Simulation summary

Formula & Symmetry & Case & Theory & Remark & Work function [eV] \\
\hline
(100) Co2Pt2Ni5 surface & C2/m, no. 12 & 10.2 Å film & DFT (PBEsol) & - & 4.6 \\
(101) W3B2 surface & P4/mbm, no. 127 & 8.4 Å film & DFT (r2SCAN) & - & 4.2 \\
(100) V10Mn surface & C2/m, no. 12 & 6.9 Å film & hybrid DFT (HSE06) & - & 3.9 \\
(10-10) ZrAuIn surface & P-62m, no. 189 & 12.4 Å film & BEEF-vdW & - & 4.1 \\
(001) Ti2VPd8 surface & C2/m, no. 12 & 11.9 Å film & DFT (r2SCAN) & - & 4.0 \\
CrP4 & - & (001) slab, about 11 Å thick & hybrid DFT (HSE06) & doubtful & 5.1 \\
ZrPd2In & - & (110) film, about 7 Å thick, with Al for the outermost In & TASK & - & 3.9 \\
Sr3Ca4 & - & (101) slab, about 9 Å thick ({710} on the underlying cubic axes) & DFT (r2SCAN) & - & 2.7 \\
CaY2O2 & I4/mmm & (101) surface, 11.3 Å film & MS-PBEl & - & 2.3 \\
(110) Ir2ZnAl surface & Fm-3m, no. 225 & 8.5 Å film & DFT (PBEsol) & - & 5.1 \\
(101) MgHf2Ir3 surface & P4/mmm, no. 123 & 12.0 Å film & MS0 & - & 3.7 \\
(110) V3Ir surface & Fm-3m, no. 225 & 10.5 Å film & optB88-vdW & - & 4.4 \\